Compound  Space group  Case  Functional  Result
CaC6  Pm-3m, No. 221  -  GGA-PBEsol  electronic density of states near the Fermi level (within about 0.2 eV) 0.551 states/eV per atom
rhombohedral BiFeO3  -  under 3 GPa pressure  GGA-PBE  theoretical direct gap Eg,dir 1.030 eV
Li4Tl2CS  R-3m, No. 166  -  AM05  electronic density of states near the Fermi level (within about 0.2 eV) 0.267 states/eV per atom
Mn2Ni2Au2Ge7  C2/m, No. 12  -  GGA-PBE  lattice parameter a 13.64 angstrom; unit-cell parameter b 3.866 angstrom; cell parameter along the c axis 8.605 angstrom; lattice parameter β (conventional cell) 108.8 deg